Computed values

Experiment gives Nb2N (hexagonal, P63/mmc) a band gap of 0 eV (a metal, no gap). At the hybrid DFT (HSE06) level, niobium nitride (Nb₂N) (space group R3̄m) shows a calculated band gap of 0.00 eV.

At the hybrid DFT (HSE06) level, scandium titanium nitride (ScTi₂N) (space group Cmmm) (remark: without LO-TO splitting) shows a highest zone-center phonon frequency of 611 cm⁻¹.

According to DFT (r2SCAN), Cl1 Cs1 F6 (space group R3̄) (+1.6% biaxial strain in the (0001) plane, other dimensions held) has a lowest optical phonon at the zone centre (negative if imaginary) of 51.61 cm⁻¹, a mean electronic relative permittivity of 2.365, a long-wavelength refractive index (mean over directions) of 1.538 and a birefringence (extraordinary less ordinary index) of 0.021.

According to DFT-PBEsol, As6 Ga1 In3 Sb2 (space group P3m1) (on the lattice of In3GaAl2As6) has a density of states within about 0.4 eV of the Fermi level of 0.295 states/eV per atom.

According to PET-OMat-S+D3(BJ) (machine-learned potential), In3AlSb4 (space group P-43m) has a mean lattice thermal conductivity at 300 K of 9.137 W/(m K) and a mean lattice thermal conductivity at 300 K with a single isotope of each element of 9.184 W/(m K).

According to r²SCAN+D3(BJ), F1 H2 K3 (space group Immm) (at 3 GPa) (remark: without LO-TO splitting) has a highest zone-center phonon frequency of 821 cm⁻¹.

According to B1WC, Al6 As1 N5 (space group P31m) has a calculated band gap of 3.96 eV.

Experimentally, TiCo2Ge (Fm-3m) has a saturation moment per atom of 0.485 μB (L2_1). According to hybrid DFT (HSE06), titanium cobalt germanide (TiCo₂Ge) (space group Fm3̄m) (remark: doubtful) has a net magnetic moment of 0.50 μB per atom.